| Formula | Symmetry | Method | Theoretical energy gap [eV] |
|---|---|---|---|
| hexagonal lithium magnesium oxide (Li2MgO2) | P63/mmc | HSE06 | 5.32 |